DFT results

diffusion of the pair of substitutional Zr and a vacancy on Al sites along the Σ5 (310)[001] symmetric tilt grain boundary in CsCl-type IrAl by DFT (r2SCAN) (remark: not checked against measurements) -> segregation energy relative to the same defect in bulk IrAl (negative = favourable) -2.21 eV